Compound & Symmetry & Functional & E$_{form}$ [eV per atom] \\
\hline
CaPbHf$_{2}$O$_{6}$ & P4/mmm & MACE-MPA-0 (machine-learned potential) & -3.06 \\
Ba3Sr2Mn5O14 & P-3m1 & PBE+U & -2.46 \\